With HSE12, we obtain for a (100)-oriented surface of SrLaGaO₄ (strontium lanthanum gallate) [I4mm] (5.8 Å thick) an electron affinity χ of 1.43 eV. With HISS, we obtain for the SrPtTeO₆ (112̄0) surface [P312] (10.5 Å thick) an electron affinity χ of 4.50 eV. With LDA, we obtain for the Mg₂Cd₂S₃Te (112̄0) surface [P3m1] (8.4 Å thick) an electron affinity χ of 3.87 eV. Calculations on the (100) surface of Cd3Zn2S5 [Imm2] (7.9 Å film) with HSE12s yield an electron affinity χ of 3.74 eV.